B-niobium(V) oxide, Gd incorporated on the Nb sublattice (Gd_Nb)
functional: HSE06 hybrid DFT
remark: a charge may not be stable; the host's gap is unsure; 4f levels left out
transition level above valence band (0/-1): 1.14 eV
transition level below conduction band (0/-1): 3.03 eV
transition level above valence band (-1/-2): 1.16 eV
transition level below conduction band (-1/-2): 3.02 eV

ZnSe (zinc selenide), Sn incorporated on the Se sublattice (Sn_Se)
functional: DD-RSH-CAM
transition level above valence band (+4/+3): 0.70 eV
transition level below conduction band (+4/+3): 2.39 eV
transition level above valence band (+3/+1): 0.81 eV
transition level below conduction band (+3/+1): 2.27 eV
transition level above valence band (+1/0): 1.34 eV
transition level below conduction band (+1/0): 1.74 eV

rutile GeO2 (space group P42/mnm), Ta on Ge's site
functional: DD-RSH-CAM
remark: spin-orbit coupling matters here, and is left out; less sure for a partly filled d or f shell; the host's gap may be too wide; this method missed its lab check
transition level above valence band (+1/0): 4.55 eV
transition level below conduction band (+1/0): 0.68 eV

cubic boron arsenide (space group F-43m, cubic), W interstitial (W_i)
functional: HSE06 hybrid DFT
remark: a lower state may be missing; spin-orbit coupling matters here, and is left out; less sure for a partly filled d or f shell; this method missed its lab check
transition level above valence band (+1/0): 0.67 eV
transition level below conduction band (+1/0): 1.16 eV